{"formula": "monoclinic hafnium(IV) oxide", "case": "point defect Co_Hf, charge -1, spin 2, about C1 symmetry, nucleus: O with 1 Co at 2.02 Å and 2 Hf at 2.02 to 2.03 Å, 2.02 Å from the atom with the most spin", "xc": "DD-PBE0 on HSE06 geometries", "a_iso(¹⁷O) [MHz]": -14.6, "¹⁷O anisotropic hfi parameter (A∥ − a)/2 [MHz]": -5.98, "eQV_zz/h at the ¹⁷O nucleus [MHz]": -2.04, "Voronoi spin population of the atom [electrons]": 0.149}
{"formula": "alpha-quartz silicon(IV) oxide", "sg": "P3221", "case": "F_i-Ge_Si, charge 0, spin 1/2, about C1 symmetry, nucleus: O with 2 Si at 1.60 to 1.63 Å, 2.45 Å from the atom with the most spin", "xc": "DD-PBE0 on HSE06 geometries", "remark": "HSE06, which gave the structure, may spread the hole too far", "a_iso(¹⁷O) [MHz]": -1.07, "¹⁷O anisotropic hfi parameter (A∥ − a)/2 [MHz]": -6.89, "eQV_zz/h at the ¹⁷O nucleus [MHz]": -4.99, "Voronoi spin population of the atom [electrons]": 0.033}